First-principles data

MnFe2 (space group Fmmm) was studied in DFT-PBEsol, where its DOS within ~0.2 eV of E_F equals 1.193 states/eV per atom, its ⟨v_F⟩ equals 3.037 10⁵ m/s, its degree of spin polarisation around E_F equals 42.69 % and its largest local spin magnetic moment μ_spin equals 2.037 μB.
Within DFT-PBEsol, neutral interstitial fluorine in MnNiF4 (manganese nickel fluoride) (space group Cmmm, orthorhombic) (periodic cell with 24 atoms) is found to have a M_tot per cell of 11 μB.
A 2D form of ordered AlSe0.5S0.5 (space group R3m, rhombohedral) (thickness of 3 layers) was studied in optB88-vdW (remark: doubtful), where its electron affinity (EA) equals 4.2 eV.
Within DFT-PBEsol, a sheet of Hf2Zr2S4Te3Se is found to have a mean nearest-neighbour distance of 2.628 angstrom, a thickness excluding van der Waals radii of 3.853 angstrom, a cell parameter a of 7.303 angstrom, a cell parameter along the b axis of 12.93 angstrom, an avg. distance from Se to its 3 NNs of 2.652 angstrom and an avg. distance from Te to its 3 NNs of 2.882 angstrom.
Within DFT-PBEsol, a neutral Zr vacancy (site 3 of 3) in Zr6C5N (space group P-3m1) (36-atom cell, from the pure elements) is found to have a defect formation energy of 9.8 eV.
The (100) face of In2GaN3 (indium gallium nitride) (space group I-4m2, tetragonal) (6.9 Å thick film) was studied in DFT-PBE, where its electron affinity (EA) equals 4.7 eV.
In2Al3Ga3As8 (space group C2) was studied in DFT-r2SCAN, where its avg. distance from Ga to its 4 NNs equals 2.479 angstrom and its avg. distance from Al to its 4 NNs equals 2.473 angstrom.
As measured, SiO2 (amorphous) has an ionisation energy of 9.4 eV. an alpha-cristobalite silica(100) slab (space group P4_32_12, tetragonal) (7.6 Å thick film) was studied in DFT (LDA), where its E_vac − E_VBM equals 8.3 eV.
Within DFT-PBE, an ordered Si0.5Ge0.25Sn0.25(11-20) slab (space group R3m, rhombohedral) (8.2 Å thick hydrogen-passivated film) is found to have an electron affinity (EA) of 3.5 eV.
ordered Na0.25Li0.75H (space group Pm-3m, cubic) was studied in DFT-HSE06, where its theoretical max. energy gap near E_F equals 4.470 eV and its theoretical energy gap between occupied and unoccupied states equals 4.470 eV.
Within PET-MAD-S 1.6+D3(BJ) (machine-learned potential), gallium antimonide is found to have a V/N of 28 A^3/atom.
Within DFT (LDA), Sb4SSeTe4 (space group Cm) (remark: doubtful: the gap is so narrow that the bands may be inverted) is found to have an average electron effective mass of 0.26 m_e.
ordered Sn0.5Ge0.5 (space group P6_3mc, hexagonal) was studied in DFT (LDA), where its heat of formation equals 0.0 eV atom⁻¹.
The (010) face of PtPdSi2 (platinum palladium silicide) (space group P2_1/m, monoclinic) (7.1 Å thick film) was studied in DFT-PBEsol, where its mean nearest-neighbour distance equals 2.379 angstrom, its slab thickness between the outermost nuclei equals 5.290 angstrom and its separation of the closest pair of atoms equals 2.339 angstrom.
In experiments on NbC (Fm-3m), the mean surface energy is 2.35 J/m². a B1 niobium carbide(001) slab (6.7 Å thick film) was studied in PET-OMat-S (machine-learned potential), where its surface energy γ equals 1.2 J/m2.
Within DFT-PBE, an ordered GeS0.2Te0.8(010) slab (space group Cm, monoclinic) (6.2 Å thick film) is found to have a surface energy γ of 0.3 J/m2.